{"formula": "cyclo[C(CHC)CHCHCHCH] adsorbed on Ir(111)", "xc": "r2SCAN+rVV10//rev-vdW-DF2", "remark": "the same calculation in rev-vdW-DF2 missed its lab check", "reaction energy of formation from gaseous CH4 and gaseous H2 [eV]": 6.76}
{"formula": "a free-standing (001) film of 6 cation layers cut from polar orthorhombic (Pca21) HfO2", "case": "polar axis c, with 2 NH3 taken up on each face per 26 Å² cell, faces named by its polarization as cut", "xc": "one-shot HSE06 on r2SCAN+rVV10 orbitals and geometries", "remark": "not checked against measurements; the film left that phase as it relaxed, and what it became depends on the search; sensitive to the arrangement of H; the k-mesh can miss a band edge", "ionisation potential at the positive polar surface [eV]": 5.08, "IE of the P⁻ face [eV]": 5.07}